Relaxed structures from a DFT study of an ordered alloy with Cr on 1 of 16 Cu sites in Cu (Fm-3m); neutral Cu15Cr cell of symmetry Im-3m, in tension along [110]

They can include metastable forms, forms that only their symmetry keeps from distorting, and reference structures, such as a clean host or a free molecule. Many lattices were held, and may come from another functional.

The crystal with its guest (Cu15Cr, net moment 4.1 μB), relaxed in r2SCAN with the lattice free:
{"group": "Im-3m", "cell": {"a": 7.199}, "sites": [["Cr", "2a", 0, 0, 0], ["Cu", "6b", 0, 0, 0.5], ["Cu", "24h", 0, 0.2525, 0.2525]]}

The crystal with its guest (Cu15Cr, net moment 4.2 μB), relaxed in r2SCAN with its tensile strain held at 1% and its other strains free:
{"group": "Fmmm", "cell": {"a": 7.138, "b": 10.197, "c": 10.282}, "sites": [["Cr", "4a", 0, 0, 0], ["Cu", "4b", 0, 0, 0.5], ["Cu", "8c", 0, 0.25, 0.25], ["Cu", "8h", 0, 0.2477, 0.5], ["Cu", "8i", 0, 0, 0.2521], ["Cu", "32p", 0.2474, 0.1263, 0.3737]]}

The crystal with its guest (Cu15Cr, net moment 4.2 μB), relaxed in r2SCAN with its tensile strain held at 2.5% and its other strains free:
{"group": "Fmmm", "cell": {"a": 7.045, "b": 10.223, "c": 10.435}, "sites": [["Cr", "4a", 0, 0, 0], ["Cu", "4b", 0, 0, 0.5], ["Cu", "8c", 0, 0.25, 0.25], ["Cu", "8h", 0, 0.2479, 0.5], ["Cu", "8i", 0, 0, 0.2515], ["Cu", "32p", 0.2471, 0.1263, 0.3735]]}

The crystal with its guest (Cu15Cr, net moment 4.2 μB), relaxed in r2SCAN with its tensile strain held at 5% and its other strains free:
{"group": "Fmmm", "cell": {"a": 6.875, "b": 10.279, "c": 10.689}, "sites": [["Cr", "4a", 0, 0, 0], ["Cu", "4b", 0, 0, 0.5], ["Cu", "8c", 0, 0.25, 0.25], ["Cu", "8h", 0, 0.2484, 0.5], ["Cu", "8i", 0, 0, 0.2501], ["Cu", "32p", 0.2464, 0.1264, 0.3732]]}

The crystal with its guest (Cu15Cr, net moment 4.2 μB), relaxed in r2SCAN with its tensile strain held at 6.25% and its other strains free:
{"group": "Fmmm", "cell": {"a": 6.78, "b": 10.318, "c": 10.817}, "sites": [["Cr", "4a", 0, 0, 0], ["Cu", "4b", 0, 0, 0.5], ["Cu", "8c", 0, 0.25, 0.25], ["Cu", "8h", 0, 0.2487, 0.5], ["Cu", "8i", 0, 0, 0.2494], ["Cu", "32p", 0.246, 0.1265, 0.373]]}

The crystal with its guest (Cu15Cr, net moment 4.2 μB), relaxed in r2SCAN with its tensile strain held at 10% and its other strains free:
{"group": "Fmmm", "cell": {"a": 6.445, "b": 10.488, "c": 11.198}, "sites": [["Cr", "4a", 0, 0, 0], ["Cu", "4b", 0, 0, 0.5], ["Cu", "8c", 0, 0.25, 0.25], ["Cu", "8h", 0, 0.2499, 0], ["Cu", "8i", 0, 0, 0.2473], ["Cu", "32p", 0.2443, 0.1267, 0.3727]]}

The crystal with its guest (Cu15Cr, net moment 4.2 μB), relaxed in r2SCAN with its tensile strain held at 8.75% and its other strains free:
{"group": "Fmmm", "cell": {"a": 6.572, "b": 10.413, "c": 11.071}, "sites": [["Cr", "4a", 0, 0, 0], ["Cu", "4b", 0, 0, 0.5], ["Cu", "8c", 0, 0.25, 0.25], ["Cu", "8h", 0, 0.2495, 0.5], ["Cu", "8i", 0, 0, 0.248], ["Cu", "32p", 0.2449, 0.1266, 0.3728]]}

The crystal with its guest (Cu15Cr, net moment 4.2 μB), relaxed in r2SCAN with its tensile strain held at 8.12% and its other strains free:
{"group": "Fmmm", "cell": {"a": 6.629, "b": 10.384, "c": 11.007}, "sites": [["Cr", "4a", 0, 0, 0], ["Cu", "4b", 0, 0, 0.5], ["Cu", "8c", 0, 0.25, 0.25], ["Cu", "8h", 0, 0.2493, 0.5], ["Cu", "8i", 0, 0, 0.2484], ["Cu", "32p", 0.2452, 0.1266, 0.3728]]}

The crystal with its guest (Cu15Cr, net moment 4.2 μB), relaxed in r2SCAN with its tensile strain held at 7.5% and its other strains free:
{"group": "Fmmm", "cell": {"a": 6.679, "b": 10.361, "c": 10.944}, "sites": [["Cr", "4a", 0, 0, 0], ["Cu", "4b", 0, 0, 0.5], ["Cu", "8c", 0, 0.25, 0.25], ["Cu", "8h", 0, 0.2491, 0.5], ["Cu", "8i", 0, 0, 0.2487], ["Cu", "32p", 0.2454, 0.1265, 0.3729]]}

The crystal with its guest (Cu15Cr, net moment 3.9 μB), relaxed in PBEsol with the lattice free:
{"group": "Im-3m", "cell": {"a": 7.164}, "sites": [["Cr", "2a", 0, 0, 0], ["Cu", "6b", 0, 0, 0.5], ["Cu", "24h", 0, 0.2515, 0.2515]]}

The crystal with its guest (Cu15Cr, net moment 3.9 μB), relaxed in PBEsol with its tensile strain held at 1% and its other strains free:
{"group": "Fmmm", "cell": {"a": 7.106, "b": 10.146, "c": 10.233}, "sites": [["Cr", "4a", 0, 0, 0], ["Cu", "4b", 0, 0, 0.5], ["Cu", "8c", 0, 0.25, 0.25], ["Cu", "8h", 0, 0.2486, 0.5], ["Cu", "8i", 0, 0, 0.2512], ["Cu", "32p", 0.2484, 0.1258, 0.3742]]}

The crystal with its guest (Cu15Cr, net moment 3.9 μB), relaxed in PBEsol with its tensile strain held at 2.5% and its other strains free:
{"group": "Fmmm", "cell": {"a": 7.016, "b": 10.169, "c": 10.385}, "sites": [["Cr", "4a", 0, 0, 0], ["Cu", "4b", 0, 0, 0.5], ["Cu", "8c", 0, 0.25, 0.25], ["Cu", "8h", 0, 0.2487, 0.5], ["Cu", "8i", 0, 0, 0.2507], ["Cu", "32p", 0.2482, 0.1259, 0.3741]]}

The crystal with its guest (Cu15Cr, net moment 3.9 μB), relaxed in PBEsol with its tensile strain held at 5% and its other strains free:
{"group": "Fmmm", "cell": {"a": 6.853, "b": 10.217, "c": 10.638}, "sites": [["Cr", "4a", 0, 0, 0], ["Cu", "4b", 0, 0, 0.5], ["Cu", "8c", 0, 0.25, 0.25], ["Cu", "8h", 0, 0.2491, 0.5], ["Cu", "8i", 0, 0, 0.2496], ["Cu", "32p", 0.2476, 0.126, 0.3738]]}

The crystal with its guest (Cu15Cr, net moment 3.9 μB), relaxed in PBEsol with its tensile strain held at 6.25% and its other strains free:
{"group": "Fmmm", "cell": {"a": 6.761, "b": 10.253, "c": 10.765}, "sites": [["Cr", "4a", 0, 0, 0], ["Cu", "4b", 0, 0, 0.5], ["Cu", "8c", 0, 0.25, 0.25], ["Cu", "8h", 0, 0.2495, 0.5], ["Cu", "8i", 0, 0, 0.249], ["Cu", "32p", 0.2472, 0.126, 0.3737]]}

The crystal with its guest (Cu15Cr, net moment 3.9 μB), relaxed in PBEsol with its tensile strain held at 10% and its other strains free:
{"group": "Fmmm", "cell": {"a": 6.435, "b": 10.412, "c": 11.145}, "sites": [["Cr", "4a", 0, 0, 0], ["Cu", "4b", 0, 0, 0.5], ["Cu", "8c", 0, 0.25, 0.25], ["Cu", "8h", 0, 0.2494, 0], ["Cu", "8i", 0, 0, 0.2473], ["Cu", "32p", 0.2457, 0.1262, 0.3735]]}

The crystal with its guest (Cu15Cr, net moment 3.9 μB), relaxed in PBEsol with its tensile strain held at 8.75% and its other strains free:
{"group": "Fmmm", "cell": {"a": 6.559, "b": 10.341, "c": 11.018}, "sites": [["Cr", "4a", 0, 0, 0], ["Cu", "4b", 0, 0, 0.5], ["Cu", "8c", 0, 0.25, 0.25], ["Cu", "8h", 0, 0.2498, 0], ["Cu", "8i", 0, 0, 0.2478], ["Cu", "32p", 0.2462, 0.1261, 0.3735]]}

The crystal with its guest (Cu15Cr, net moment 3.9 μB), relaxed in PBEsol with its tensile strain held at 8.12% and its other strains free:
{"group": "Fmmm", "cell": {"a": 6.614, "b": 10.315, "c": 10.954}, "sites": [["Cr", "4a", 0, 0, 0], ["Cu", "4b", 0, 0, 0.5], ["Cu", "8c", 0, 0.25, 0.25], ["Cu", "8h", 0, 0.25, 0.5], ["Cu", "8i", 0, 0, 0.2481], ["Cu", "32p", 0.2465, 0.1261, 0.3736]]}

The crystal with its guest (Cu15Cr, net moment 3.9 μB), relaxed in PBEsol with its tensile strain held at 7.5% and its other strains free:
{"group": "Fmmm", "cell": {"a": 6.665, "b": 10.291, "c": 10.891}, "sites": [["Cr", "4a", 0, 0, 0], ["Cu", "4b", 0, 0, 0.5], ["Cu", "8c", 0, 0.25, 0.25], ["Cu", "8h", 0, 0.2498, 0.5], ["Cu", "8i", 0, 0, 0.2484], ["Cu", "32p", 0.2468, 0.1261, 0.3736]]}

The crystal with its guest (Cu15Cr, net moment 4.1 μB), relaxed in RPBE with the lattice free:
{"group": "Im-3m", "cell": {"a": 7.389}, "sites": [["Cr", "2a", 0, 0, 0], ["Cu", "6b", 0, 0, 0.5], ["Cu", "24h", 0, 0.2517, 0.2517]]}

The crystal with its guest (Cu15Cr, net moment 4.1 μB), relaxed in RPBE with its tensile strain held at 1% and its other strains free:
{"group": "Fmmm", "cell": {"a": 7.329, "b": 10.467, "c": 10.554}, "sites": [["Cr", "4b", 0, 0, 0.5], ["Cu", "4a", 0, 0, 0], ["Cu", "8c", 0, 0.25, 0.25], ["Cu", "8h", 0, 0.2484, 0], ["Cu", "8i", 0, 0, 0.2487], ["Cu", "32p", 0.2481, 0.1259, 0.126]]}

The crystal with its guest (Cu15Cr, net moment 4.1 μB), relaxed in RPBE with its tensile strain held at 2.5% and its other strains free:
{"group": "Fmmm", "cell": {"a": 7.242, "b": 10.486, "c": 10.711}, "sites": [["Cr", "4b", 0, 0, 0.5], ["Cu", "4a", 0, 0, 0], ["Cu", "8c", 0, 0.25, 0.25], ["Cu", "8h", 0, 0.2486, 0], ["Cu", "8i", 0, 0, 0.2492], ["Cu", "32p", 0.2479, 0.126, 0.1261]]}

The crystal with its guest (Cu15Cr, net moment 4.1 μB), relaxed in RPBE with its tensile strain held at 5% and its other strains free:
{"group": "Fmmm", "cell": {"a": 7.077, "b": 10.535, "c": 10.972}, "sites": [["Cr", "4b", 0, 0, 0.5], ["Cu", "4a", 0, 0, 0], ["Cu", "8c", 0, 0.25, 0.25], ["Cu", "8h", 0, 0.249, 0], ["Cu", "8i", 0, 0, 0.2504], ["Cu", "32p", 0.2473, 0.1261, 0.1264]]}

The crystal with its guest (Cu15Cr, net moment 4.1 μB), relaxed in RPBE with its tensile strain held at 10% and its other strains free:
{"group": "Fmmm", "cell": {"a": 6.667, "b": 10.71, "c": 11.495}, "sites": [["Cr", "4b", 0, 0, 0.5], ["Cu", "4a", 0, 0, 0], ["Cu", "8c", 0, 0.25, 0.25], ["Cu", "8h", 0, 0.2495, 0.5], ["Cu", "8i", 0, 0, 0.2531], ["Cu", "32p", 0.2451, 0.1263, 0.1268]]}

The crystal with its guest (Cu15Cr, net moment 4.1 μB), relaxed in RPBE with its tensile strain held at 6.25% and its other strains free:
{"group": "Fmmm", "cell": {"a": 6.985, "b": 10.568, "c": 11.103}, "sites": [["Cr", "4b", 0, 0, 0.5], ["Cu", "4a", 0, 0, 0], ["Cu", "8c", 0, 0.25, 0.25], ["Cu", "8h", 0, 0.2493, 0], ["Cu", "8i", 0, 0, 0.2512], ["Cu", "32p", 0.2468, 0.1261, 0.1265]]}

The crystal with its guest (Cu15Cr, net moment 4.1 μB), relaxed in RPBE with its tensile strain held at 8.75% and its other strains free:
{"group": "Fmmm", "cell": {"a": 6.787, "b": 10.647, "c": 11.364}, "sites": [["Cr", "4b", 0, 0, 0.5], ["Cu", "4a", 0, 0, 0], ["Cu", "8c", 0, 0.25, 0.25], ["Cu", "8h", 0, 0.25, 0], ["Cu", "8i", 0, 0, 0.2525], ["Cu", "32p", 0.2458, 0.1262, 0.1267]]}

The crystal with its guest (Cu15Cr, net moment 4.1 μB), relaxed in RPBE with its tensile strain held at 7.5% and its other strains free:
{"group": "Fmmm", "cell": {"a": 6.89, "b": 10.601, "c": 11.233}, "sites": [["Cr", "4b", 0, 0, 0.5], ["Cu", "4a", 0, 0, 0], ["Cu", "8c", 0, 0.25, 0.25], ["Cu", "8h", 0, 0.2495, 0], ["Cu", "8i", 0, 0, 0.2517], ["Cu", "32p", 0.2464, 0.1262, 0.1266]]}
